First-principles data

Crystal & Case & Theory & Shortest Ru–N(amine) bond length [Å] & d_max(Ru–N_amine) [Å] & Ruthenium–water bond length [Å] \\
\hline
aqueous [Ru(C6H18N4)(H2O)2]³⁺ & octahedral, doublet, ligand bound by 4 amine N; ligand, in any protonation state: triethylenetetramine & B3LYP-D4/C-PCM with no outer waters & 2.076 & 2.119 & 2.111 \\